formula, case, functional, remark, density of states within about 0.4 eV of the Fermi energy [states/eV per atom]
gold (Au), "substitutional Al dopant, 1/27 substitution", DFT-PBEsol, doubtful, 0.253